With DFT-r2SCAN, we obtain for trigonal lithium hexafluorozirconate (10-10) (12.9 Å thin film) a surface energy γ of 0.36 J/m2.